Simulation summary

We ran rev-vdW-DF2//r2SCAN+rVV10 on the reaction SiHMe3 → SiMe3* + H* (dissociative adsorption) on clean (110) surface of Mo (1.12 nm² surface cell) (remark: not checked against measurements) and found that its reaction energy (from the separated reactants to the product) is -1.86 eV.
We ran r2SCAN on HSE06 geometries on a C substitutional on Al (C_{Al}) in w-AlN (charge +2, spin 1/2, about Cs symmetry, nucleus: N with 4 Al at 1.87 to 1.91 Å, 2.89 Å from the atom with the most spin, mean of 2 alike) and found that its quadrupole coupling eQVzz/h of ¹⁴N is 0.11 MHz and its net spin on the atom (in its Voronoi cell) is 0.044 electrons.
When a free-standing 2.99 nm thick (100) film of Al (Fm-3m) (15 atomic layers, 300 K, current along [011]) is calculated with PBEsol on rescaled r2SCAN geometries (remark: not checked against measurements), the ballistic conductance per width is 52.5 G₀/nm, the ballistic conductance per cross-sectional area is 1.35 ×10¹⁵ S/m², the ratio to the bulk's ballistic conductance per area is 0.927 and the ratio to the bulk's conductivity (at the same constant relaxation time) is 0.866.
We ran B2GP-PLYP-D3(BJ)//ωB97X-D3(BJ) on the gas-phase dissociative ionization e⁻ + SnH3Ph → SnH2Ph⁺ + H + 2 e⁻ (remark: not checked against measurements) and found that its thermochemical threshold energy at 0 K is 9.77 eV.
We ran RPBE//r2SCAN+rVV10 on the etch reaction MgCl2(s) + 2 HI(g) → MgI2(g) + 2 HCl(g) of MgCl₂ (bulk) (R-3m) (remark: only r2SCAN+rVV10 has a lab check's verdict) and found that its overall reaction energy per atom removed is 1.39 eV.
When the reaction Ti(C6H6)2* → Ti(cyclo[CCHCHCHCHCH])(C6H6)* + H* on Si-terminated C54-TiSi2(111) is calculated with harmonic transition-state theory on optB88-vdW//rev-vdW-DF2 (remark: the same calculation in rev-vdW-DF2 missed its lab check on barriers), the log10 of the forward rate constant in s⁻¹ (200 °C) is 6.5, the log10 of the forward rate constant in s⁻¹ (300 °C) is 7.5, the log10 of the forward rate constant in s⁻¹ (400 °C) is 8.3, the log10 of the backward rate constant in s⁻¹ (300 °C, per site at unit coverages) is 2.2 and the log10 of the reaction probability per collision from the gas (300 °C) is -0.5.
When O₂_ads → 2 O_ads on Ru(101̄5) (C₂H₅ precoverage = 5.9 nm⁻²) (surface cell area 1.35 nm²) is calculated with rev-vdW-DF2 (remark: this method missed its lab check on clean surfaces' barriers; the layer has a lower arrangement that the search missed; the layer rearranges into a higher form than its reference, and a lower one may exist; the search may have missed a lower arrangement of the layer; any barrier to entering the layer is left out), the energy of the transition state relative to the gas-phase reactant is -2.02 eV.
When a vacancy of O next to a vacancy of O in wurtzite ZnO (P63mc) (charge +1, spin 1/2, about C1 symmetry, nucleus: Zn with 3 O at 1.93 to 1.94 Å, 3.35 Å from the atom with the most spin) is calculated with PBEsol on HSE06 geometries (remark: this charge is never the stable one; the isotropic part lacks core polarization), the isotropic ⁶⁷Zn hyperfine coupling a is 68.6 MHz and the axial ⁶⁷Zn hyperfine coupling b (A∥ = a + 2b) is 4.74 MHz.